Formula, System, Functional, Remark, Result
two-atom system of uncharged K and Bi in free space, "lowest state found, impact parameter b = 0, vs. Ecm", scalar-relativistic ωB97M-V, "not checked against measurements; lacks spin-orbit coupling, which matters here", r_min(E = 1 eV) 2.405 Å; r_min(E = 3 eV) 2.160 Å; r_min(E = 10 eV) 1.821 Å; r_min(E = 30 eV) 1.515 Å; r_min(E = 100 eV) 1.185 Å
"amorphous mixed oxide of indium, gallium and zinc in the atomic proportions 4:2:3", "Zn atom (bonded to 4 O; 3.95 Å from the defect) at an O vacancy holding two H (charge 0; as two H on metals; the missing O was bonded to 2 In and 2 Ga; nearest metals Ga at 1.7 Å, Ga at 2.2 Å, In at 2.4 Å, In at 2.4 Å and Zn at 3.6 Å)", DFT-r2SCAN, not checked against measurements; a learned potential made the glass; with the core hole its sign may differ, "Zn 1s binding energy shift in the initial-state approximation, relative to the Zn mean in the pristine film -0.16 eV; initial-state Zn 1s core-level binding energy shift relative to the same atom in the defect-free structure 0.02 eV"
elementary step CH3OH* → CH3* + OH* on TiN(100) with mixed N/Ti termination, -, harmonic transition-state theory on rev-vdW-DF2, this method missed its lab check on barriers, "log10 of the rate constant of the forward reaction in s⁻¹ at 200 °C 1.8; log10 of the rate constant of the forward reaction in s⁻¹ at 300 °C 4.0; log10 of the rate constant of the forward reaction in s⁻¹ at 400 °C 5.6; log10 kb (s⁻¹ per site, unit coverages) at 300 °C -4.7; base-10 logarithm of the reactive sticking coefficient at 300 °C -6.4"
gas-phase ion-pair formation e⁻ + TaCl4(dmae) → TaCl4⁻ + dmae⁺ (rearranged) + e⁻, dmae: 2-dimethylaminoethoxo, B2GP-PLYP-D3(BJ)//ωB97X-D3(BJ), not checked against measurements; a ground state's spin is unsure, thermochemical threshold Eth(0 K) 8.29 eV
pseudomorphic Ni on Al(111), -, rev-vdW-DF2, the same calculation in r2SCAN+rVV10 missed its lab check on wetting; the program warned about an electronic state, "cohesive energy per atom of the first monolayer on the substrate, including film–substrate bonding, vs. free atoms (positive = bound) 4.76 eV"
amorphous SiO2 surface at a coverage of 4.1 OH per nm², "surface O atom (bonded to H and Si, and to Mg of the adsorbate; 0.2 Å below the adsorbate-free surface's top heavy atom) beside the adsorbed product of the step O-H* + O-Mg(C5H5)* → (O)2Mg* + CpH (earlier: MgCp2 binds at O-H and loses Cp as CpH), adsorbed at a surface density of 0.69 × 10¹⁴ per cm²", r2SCAN ΔSCF on r2SCAN+rVV10 geometries, "its lab check passed, but had no case like this; one small patch, and a learned potential made the glass; the surface is metastable, as it has a lower form; the product may have lower forms", "O 1s binding energy (referenced to the vacuum level of the adsorbate-free surface, calibrated to one measured line) 539.93 eV; ΔBE(O 1s) vs. the substrate peak 1.73 eV; initial-state term of ΔEB(O 1s) relative to the substrate line 1.19 eV; ΔBE_final(O 1s) vs. substrate peak 0.54 eV"
gaseous NiCl⁺, "triplet, cation of: nickel monochloride", B2GP-PLYP-D3(BJ)//ωB97X-D3(BJ), "the singlet is spin-contaminated, so the true gap is probably about twice this", relative electronic energy of the singlet (triplet = 0) 0.69 eV
gas-phase dissociative electron attachment e⁻ + AuMe2 → AuMe⁻ + CH3, -, B2GP-PLYP-D3(BJ)//ωB97X-D3(BJ), not checked against measurements, thermochemical threshold Eth(0 K) 0.49 eV
gaseous In(tBu)3, name: tris(tert-butyl)indium, B2GP-PLYP-D3(BJ)//ωB97X-D3(BJ), not checked against measurements, vertical ionization potential 7.45 eV; adiabatic IE 6.72 eV; adiabatic EA 0.62 eV; vertical detachment energy of the anion 1.18 eV
bond scission of adsorbed HCN that gives CN* and H* on rhodium (211), -, optB88-vdW//rev-vdW-DF2, not checked against measurements, ΔE_rxn (species adsorbed separately) -0.33 eV
amorphous InGaZnO4 quenched at 3 K/ps, "O atom (bonded to 2 In and 1 Ga; 3.45 Å from the defect) at an O vacancy (charge 0; the missing O was bonded to 3 Ga; nearest metals Ga at 1.7 Å, Ga at 1.9 Å, Ga at 2.4 Å, Ga at 2.8 Å and Zn at 3.3 Å)", DFT-r2SCAN, not checked against measurements; a learned potential made the glass; with the core hole its sign may differ, "O 1s binding energy shift in the initial-state approximation, relative to the O mean in the pristine film -0.63 eV; initial-state O 1s core-level binding energy shift relative to the same atom in the defect-free structure 0.23 eV"
clean (001) surface of C54-TiSi2, "HfCl4 adsorbed on a full inhibitor layer of butanethiol (bound by BuSH → C4H9S* + H*; 5.1 per nm²), 1.57 nm² slab cell, gas phase at 10 Pa", transition-state theory on r2SCAN+rVV10, not checked against measurements; the slab has a lower form; with estimated vibrations, "log₁₀ of the equilibrium fractional surface coverage of the undissociated molecule at 250 °C, reactions excluded -9.6"
fully strained (unrelaxed in-plane) epitaxial Ag layer on Pd(100), 1 monolayer, r2SCAN+rVV10, the program warned about an electronic state; the slab's magnetism may be an artefact, "work function, φ 4.48 eV; closest film–substrate contact to Pd, first film layer 2.81 Å; QTAIM (Bader) charge per atom of the first layer 0.06 e; abs(ms) per atom in the topmost layer, Hirshfeld partitioning 0.00 Bohr magnetons; top-layer d-band center, εd − EF -4.01 eV"
splitting of chemisorbed CH3C(CH3)N into adsorbed CH3C(CH2)N and a hydrogen adatom on Si-terminated Mo3Si(110), -, harmonic transition-state theory on r2SCAN+rVV10//rev-vdW-DF2, the same calculation in rev-vdW-DF2 missed its lab check on barriers, "log10 of the rate constant of the forward reaction in s⁻¹ at 200 °C 2.0; log10 of the rate constant of the forward reaction in s⁻¹ at 300 °C 3.7; log10 of the rate constant of the forward reaction in s⁻¹ at 400 °C 4.9; log10 kb (s⁻¹ per site, unit coverages) at 300 °C 6.3"
reactant complex (RC) of the oxidative addition PtCl2(CO)(g) + CH4(g) → PtH(CH3)Cl2(CO)(g), 2S+1 = 1, PW6B95-D3(BJ)//ωB97X-D3(BJ), not checked against measurements, enthalpy at 298 K with respect to the infinitely separated reactants -45.0 kJ mol⁻¹
the aqueous reaction SiH2F(SiH3) + H2O2 → SiH2F(OSiH3) + H2O, "undissociated molecules at 1 mol/L in pure water, no explicit solvent", ωB97M-V/C-PCM//B3LYP-D4, checked against only a few measurements, ΔG_rxn at 25 °C -538.2 kJ mol⁻¹